We ran RPBE on the (11-21) surface of Y-Pt-Pb compound YPtPb in P-62m and found that its adsorption energy of C by RPBE is 3.13 eV, its adsorption energy of CH3 by RPBE is 0.79 eV and its adsorption energy of C less that of CH3 by RPBE is 2.33 eV. When diiron silicide(0001) surface in P-3m1 is calculated with RPBE, the adsorption energy of C by RPBE is 2.37 eV, the adsorption energy of O by RPBE is -0.20 eV and the adsorption energy of C less that of O by RPBE is 2.57 eV. When Ta4Pt3Se6S8(0001) surface in P-3 is calculated with RPBE, the adsorption energy of C by RPBE is 4.43 eV, the adsorption energy of CH3 by RPBE is 0.72 eV and the adsorption energy of C less that of CH3 by RPBE is 3.71 eV. We ran RPBE on the (01-15) surface of barium actinium oxide BaAc2O4 in R-3m and found that its adsorption energy of C by RPBE is 4.28 eV. We ran RPBE on the (11-21) surface of NdPtSn in P-62m and found that its adsorption energy of C by RPBE is 3.43 eV, its adsorption energy of CH3 by RPBE is 0.72 eV and its adsorption energy of C less that of CH3 by RPBE is 2.70 eV. We ran RPBE on the (010) surface of Ca-Pt-Ga compound CaPtGa2 in Cmcm (slab: large) and found that its adsorption energy of C by RPBE is 3.56 eV, its adsorption energy of CO by RPBE is -0.59 eV and its adsorption energy of C less that of CO by RPBE is 4.15 eV. When the (10-10) surface of Fe6GeAs in P-6m2 is calculated with RPBE, the adsorption energy of C by RPBE is 1.92 eV, the adsorption energy of O by RPBE is -0.01 eV and the adsorption energy of C less that of O by RPBE is 1.93 eV. We ran RPBE on the (0001) surface of Eu3Ni7B2 in R-3m and found that its adsorption energy of C by RPBE is 2.16 eV.